First-principles data

SnNiCu2O4 in P2/m, monoclinic, magnetic configuration: parallel by HSEsol -> largest atomic spin magnetic moment 1.693 Bohr magnetons
RuY2LiO6 in P21/c, monoclinic by PBEsol -> largest atomic spin magnetic moment 1.893 Bohr magnetons
Fe2Se3O12 in P21/c, monoclinic by r2SCAN+rVV10 (remark: not the ground state) -> largest atomic spin magnetic moment 4.074 Bohr magnetons
VLiPO5 in Aem2, orthorhombic by PBEsol -> largest atomic spin magnetic moment 0.974 Bohr magnetons, E − E(Pnma) 37.66 meV per atom